{"formula": "sodium metaphosphate (NaPO₃)", "sg": "P2₁/c", "xc": "r²SCAN", "magnetization M [Bohr magnetons per atom]": 0.0}
{"formula": "Br₄Cl₅P", "sg": "P1", "xc": "r2SCAN+rVV10", "ρ [g/cc]": 2.86, "energy relative to competing phases [meV atom⁻¹]": 24, "cohesive energy [eV per atom]": 2.08}
{"formula": "C₃Nb₄", "sg": "Pm3̄m", "xc": "r²SCAN", "magnetization M [Bohr magnetons per atom]": 0.0}
{"formula": "Mn4As2Te", "sg": "R-3m", "xc": "HSE", "theoretical minimum direct band gap [eV]": 1.96}
{"formula": "AsCTa₂", "sg": "P6₃/mmc", "xc": "r²SCAN", "K0 [GPa]": 232}
{"formula": "As₂BaK₂", "sg": "P4₂/mnm", "xc": "HSE", "theoretical energy gap [eV]": 0.7}
{"formula": "ZnIn2SnN4", "sg": "Pm", "xc": "r²SCAN", "mean atomic volume [Å³ per atom]": 15}
{"formula": "BaCuScTe₃", "sg": "Cmcm", "xc": "HSEsol", "mean atomic volume [Å³ per atom]": 28}